DFT results

## BN (boron nitride) in P63mc, wurtzite phase, under pure shear stress on the (10-10) plane in the [-12-10] direction
r²SCAN results
B-N bond length (most elongated bond of this type) under a shear strain of 17.5%: 1.673 Å
B-N bond length (most elongated bond of this type) under a shear strain of 21%: 1.716 Å
B-N bond length (most elongated bond of this type) under a shear strain of 22.8%: 1.754 Å
B-N bond length (most elongated bond of this type) under a shear strain of 23.6%: 1.788 Å